DFT results

compound	symmetry	theory	ΔE_f [eV/atom]
NaTlTe2	I4/mcm, No. 140	HSEsol	-0.49
TlLuHgTe3	Cmcm, No. 63	r²SCAN+rVV10	-0.80
K2Cu3P2	R-3m, No. 166	HSE	-0.19
Eu2H2O	P-3m1, No. 164	r²SCAN	-1.58
Hg3Au2S4	Pban, No. 50	r²SCAN	-0.17
orthorhombic CsPbBr3	-	r²SCAN+rVV10	-1.49
ScV4C5	R-3m, No. 166	r²SCAN	-0.55
AgBi2AuSe4	C2/c, No. 15	r²SCAN+rVV10	-0.28
NaLiGeO3	Cm, No. 8	r²SCAN	-2.00
Na3BO3	Cmc21, No. 36	r²SCAN	-2.14
BaS2	C2/c, No. 15	r²SCAN	-1.67
BaSr2(PO4)2	R-3m, No. 166	r²SCAN+rVV10	-3.21
KAu2Al2	I4/mmm	GGA-PBE	-0.34
LiCo6SbN2	Fm-3m, No. 225	r²SCAN	0.03
BaHfCl6	R-3, No. 148	GGA-PBE	-2.15
Mn2Rh3As	P-3m1, No. 164	r²SCAN	-0.46
Cs4CrAgAs3	P21/m, No. 11	r²SCAN	-0.48
LiCoAs	P4/nmm, No. 129	r²SCAN	-0.47
GeBr2	Pmn21	r²SCAN+rVV10	-0.53
K4As2O7	P1, No. 1	GGA-PBE	-1.66
ScNbC2	P63/mmc, No. 194	r²SCAN	-0.63
Zr5In3Ga	P63/mcm, No. 193	r²SCAN	-0.48
Ba2TiNbO6	Fm-3m, No. 225	r²SCAN	-3.28
NH3S4Cl2	P-1, No. 2	r²SCAN+D4	-0.22